| Compound | Space group | Case | Functional | Remark | Substitutional energy [eV] |
|---|---|---|---|---|---|
| Ba2CdAsBi | Cmc2_1 | substitutional Ge impurity at the As site (Ge_As), 1 out of 6 | HSE06 | doubtful: it includes the strain energy of another functional's geometry | 1.9 |
| Ti6Ga2C | P4/mmm | substitutional Ta impurity at the Ti site (Ta_Ti) (12-fold site), 1 out of 24 | HSE06 | doubtful: it includes the strain energy of another functional's geometry | 0.2 |
| Tl2Te3 | C2/m | substitutional Br impurity at the Te site (Br_Te) (4-fold site), 1 out of 18 | vdW-DF2 | doubtful | -1.0 |
| SrSiO3 | Pm-3m | substitutional Ba impurity at the Sr site (Ba_Sr), 1 out of 8 | r²SCAN | - | 1.5 |